First-principles data

Cu self-diffusion along the Σ13 (320)[001] symmetric tilt grain boundary in fcc Cu / RPBE (remark: the same calculation in r2SCAN missed its lab check) / copper vacancy formation energy 0.19 eV / formation energy E$_f$ of the Cu self-interstitial defect 0.25 eV